Computed values

| Compound | Method | Remark | Energy of C in the substitutional position above its ground-state configuration there [eV] | Energy difference between interstitial C and the most stable state of C there [eV] |
|---|---|---|---|---|
| grain boundary diffusion of C along the Σ7 (321)[-111] symmetric tilt boundary in fcc Cu | PBEsol | the same calculation in r2SCAN missed its lab check | 0.34 | 0.00 |
| C migration in bulk Ir | rev-vdW-DF2 | the same calculation in r2SCAN missed its lab check | 0.78 | 0.00 |